First-principles data

## Ca3BN3 in P4/mmm, N on B's site
r2SCAN with HSE06 band edges results
remark: further charges may be stable
no. of unpaired electrons for defect charge 0: 0.00
no. of unpaired electrons for defect charge -1: 1